Hf5Zr3N2 [Ibam] / r2SCAN meta-GGA / mean Bader atomic volume of hafnium 21.4 Å3 / mean Bader atomic volume of zirconium 18.0 Å3 / mean Bader atomic volume of nitrogen 12.1 Å3
W₃Nb₂Ta [P4/mmm] / r2SCAN meta-GGA / mean Bader atomic volume of tantalum 14.8 Å3 / mean Bader atomic volume of niobium 14.3 Å3 / mean Bader atomic volume of tungsten 19.2 Å3
Al₂Rh₄MgSc [P4/mmm] / r2SCAN meta-GGA / mean Bader atomic volume of scandium 9.1 Å3 / mean Bader atomic volume of magnesium 4.8 Å3 / mean Bader atomic volume of rhodium 21.7 Å3 / mean Bader atomic volume of aluminum 6.7 Å3
NpFrF₆ [P-1] / r2SCAN+U / mean Bader atomic volume of francium 40.4 Å3 / mean Bader atomic volume of neptunium 15.1 Å3 / mean Bader atomic volume of fluorine 17.6 Å3
Zr2TiSn [P4/mmm] / r2SCAN meta-GGA / mean Bader atomic volume of zirconium 19.5 Å3 / mean Bader atomic volume of titanium 16.0 Å3 / mean Bader atomic volume of tin 30.2 Å3
Ga₂Ta₂Y [I4/mmm] / r2SCAN meta-GGA / mean Bader atomic volume of yttrium 15.9 Å3 / mean Bader atomic volume of tantalum 19.6 Å3 / mean Bader atomic volume of gallium 21.4 Å3
CuSr₂O₂Se [P4/mmm] / r2SCAN meta-GGA / mean Bader atomic volume of strontium 17.2 Å3 / mean Bader atomic volume of copper 11.0 Å3 / mean Bader atomic volume of oxygen 12.6 Å3 / mean Bader atomic volume of selenium 35.9 Å3
Mn₂CrV₈ [C2/m] / r2SCAN meta-GGA / mean Bader atomic volume of vanadium 12.2 Å3 / mean Bader atomic volume of chromium 14.2 Å3 / mean Bader atomic volume of manganese 14.7 Å3
Ru₃Ti₂Zr [P4/mmm] / r2SCAN meta-GGA / mean Bader atomic volume of zirconium 12.6 Å3 / mean Bader atomic volume of titanium 9.3 Å3 / mean Bader atomic volume of ruthenium 20.3 Å3
AlYGe [I4/mmm] / r2SCAN meta-GGA / mean Bader atomic volume of yttrium 16.3 Å3 / mean Bader atomic volume of aluminum 14.6 Å3 / mean Bader atomic volume of germanium 29.9 Å3
C₂H₆O₆Sr [P2₁2₁2₁] / r2SCAN+rVV10 / mean Bader atomic volume of strontium 16.7 Å3 / mean Bader atomic volume of hydrogen 3.2 Å3 / mean Bader atomic volume of carbon 6.3 Å3 / mean Bader atomic volume of oxygen 16.9 Å3
TiCo4Ga3 [I4/mmm] / r2SCAN meta-GGA / mean Bader atomic volume of titanium 9.1 Å3 / mean Bader atomic volume of cobalt 12.7 Å3 / mean Bader atomic volume of gallium 12.0 Å3
Sn₃Zr₅Si [P6₃/mcm] / r2SCAN meta-GGA / mean Bader atomic volume of zirconium 16.6 Å3 / mean Bader atomic volume of tin 29.1 Å3 / mean Bader atomic volume of silicon 21.4 Å3
Ba8PtAu3 [C222] / r2SCAN meta-GGA / mean Bader atomic volume of barium 48.3 Å3 / mean Bader atomic volume of platinum 45.5 Å3 / mean Bader atomic volume of gold 51.6 Å3
Pd₄Zr₃P₃ [Pnma] / r2SCAN meta-GGA / mean Bader atomic volume of zirconium 13.5 Å3 / mean Bader atomic volume of palladium 16.8 Å3 / mean Bader atomic volume of phosphorus 16.9 Å3
Ta₂La₂O₇F₂ [C2/m] / r2SCAN meta-GGA / mean Bader atomic volume of lanthanum 17.8 Å3 / mean Bader atomic volume of tantalum 9.2 Å3 / mean Bader atomic volume of oxygen 14.4 Å3 / mean Bader atomic volume of fluorine 15.5 Å3